First-principles data

r²SCAN+U+rVV10 predicts that Cu2PuBr6 (P21/c) has a ΔHf of -1.12 eV/atom.
DFT (r2SCAN) gives YNi2Ge2 (P4/nmm) a ΔHf of -0.71 eV/atom.
r²SCAN+rVV10 gives Cs3PbCe3Te8 (R-3m) a ΔHf of -1.34 eV/atom.
DFT (r2SCAN) predicts that RbLiMgO2 (C2/m) has a ΔHf of -2.10 eV/atom.
DFT (r2SCAN) gives Ca2BeGe2O7 (P-421m) a ΔHf of -2.61 eV/atom.
DFT (r2SCAN) predicts that La4MgGa (Pm) has a ΔHf of -0.21 eV/atom.
DFT (r2SCAN) predicts that Pd3Sn2Te2 (P21/c) has a ΔHf of -0.39 eV/atom.
r²SCAN+rVV10 predicts that NiSe2Cl (C2/m) has a ΔHf of -0.45 eV/atom.
DFT (r2SCAN) gives VMnRuAl (F-43m) a ΔHf of -0.46 eV/atom.
DFT (r2SCAN) gives ScGa2Sn (P4/mmm) a ΔHf of -0.38 eV/atom.
DFT (r2SCAN) predicts that Mn3Pd12Au (P4/mmm) has a ΔHf of -0.29 eV/atom.
DFT (r2SCAN) gives Ti4CSb2P (P-3m1) a ΔHf of -0.81 eV/atom.
DFT (r2SCAN) gives ScVP (P4/nmm) a ΔHf of -1.18 eV/atom.
DFT (r2SCAN) predicts that NaLiHg2F6 (R-3) has a ΔHf of -2.16 eV/atom.
DFT (r2SCAN) predicts that BaPd4As3 (P4/mmm) has a ΔHf of -0.63 eV/atom.
DFT (r2SCAN) predicts that TaPt2 (Cmcm) has a ΔHf of -0.82 eV/atom.
DFT (r2SCAN) predicts that Pd13Bi3 (Amm2) has a ΔHf of -0.18 eV/atom.
DFT (r2SCAN) predicts that RhAs4 (P21/c) has a ΔHf of -0.29 eV/atom.
r²SCAN+rVV10 gives Fr4H3F (Pm-3m) a ΔHf of -0.87 eV/atom.
DFT (r2SCAN) predicts that Cs2LiInF6 (Fm-3m) has a ΔHf of -3.00 eV/atom.
DFT (r2SCAN) gives CaMg9Ag2 (I41/amd) a ΔHf of -0.10 eV/atom.
DFT (r2SCAN) predicts that MgPt8 (I4/mmm) has a ΔHf of -0.29 eV/atom.
DFT (r2SCAN) gives ScRuH (Pmma) a ΔHf of -0.62 eV/atom.
DFT (r2SCAN) gives Cs3InGa8 (I-4m2) a ΔHf of -0.23 eV/atom.